Calculations on ordered Hf₀.₅Zr₀.₅O₂ (space group I4̄m2) with MACE-MPA-0+D3(BJ) (machine-learned potential) yield an atomic volume of 14.4 Å^3/atom.